DFT results

a-InGaZnO₄ (low density, 5.53 g/cc), In atom (bonded to 5 O; to 6 O without the defect; 2.56 Å from the defect) at an O vacancy (charge +2; the missing O was bonded to 3 In and 1 Ga; nearest metals Ga at 2.1 Å, In at 2.3 Å, In at 2.6 Å, In at 2.6 Å and Ga at 3.3 Å) | DFT (r2SCAN) (remark: such values missed their lab check, which had only other elements; a learned potential made the glass; includes a lasting rearrangement of the glass) | ¹¹⁵In NQCC (C_Q): 123 MHz | ηQ: 0.68